bare buckled-dimer Si(100), p(2×2) cell, following hydrogen adsorption to 3.4 × 10¹⁴ cm⁻², removal of one surface atom as SiH2(g), 1.18 nm² surface cell by rev-vdW-DF2//r2SCAN+rVV10 (remark: not checked against measurements; an upper bound) -> energy required for removal at the least strongly held site found, any ligands being taken from the surface 5.88 eV
bare Au(100), removal of one surface atom as Au(g), 1.34 nm² cell by r2SCAN+rVV10 (remark: not checked against measurements; an upper bound) -> energy required for removal at the least strongly held site found, any ligands being taken from the surface 4.23 eV